First-principles data

Crystal, Space group, System, Method, Specific surface energy [J m⁻²]
Sc2InAlN4, R-3m, "(11-20) surface, 4.7 Å film", PBEsol, 2.57